Task: estimate the DFT-r2SCAN result for BaLaAu<sub>4</sub> (11-20) [P6/mmm] (7.1 Å thick film).
Answer: electron work function 3.39 eV

Q: What does MS-B86bl give for a neutral Se vacancy (next to 3 Ni) in a sheet of IrNi3Se8 (36-atom cell) (remark: doubtful)?
A: The electron work function is 5.18 eV.

Q: What does DFT-r2SCAN give for the (010) surface of Sr4GaBi [C2/c] (14.7 Å film)?
A: The electron work function is 2.54 eV.

Q: What does DFT-HSE06 give for La<sub>2</sub>PtGa (1 0 0) [P2<sub>1</sub>/m] (5.7 Å thick film)?
A: The electron work function is 2.59 eV.

Q: What does DFT-r2SCAN give for a (101) film of RuIrCu (about 10 Å thick)?
A: The electron work function is 4.69 eV.

Q: What does BEEF-vdW give for Zr<sub>3</sub>ZnN (1 1 0) [Cmcm] (12.7 Å thick film)?
A: The electron work function is 3.44 eV.

Task: estimate the r2SCAN+SOC result for Y<sub>2</sub>ScAu<sub>2</sub> (1 0 1) [P4/mbm] (11.8 Å thick film).
Answer: electron work function 3.23 eV

Task: estimate the vdW-DF3-opt1 result for a (10-10) thin film of Ag<sub>5</sub>Al (t<sub>film</sub> ≈ 9 Å, surface ∥ parent {11-20}_hex, Au replacing the outermost Ag).
Answer: electron work function 5.13 eV